At the HISS level, orthorhombic Mg4La2PdAu (space group Amm2) shows a density of states within about 0.4 eV of the Fermi level of 0.474 states/eV per atom.